DFT results

formula; space group; method; remark; result
ordered ZnTe0.75S0.25; No. 215; r²SCAN+rVV10; without LO-TO splitting; top zone-centre optical mode 262 1/cm
SrEuTi2O6; No. 65; DFT (r2SCAN); -; ΔE_f -3.46 eV/atom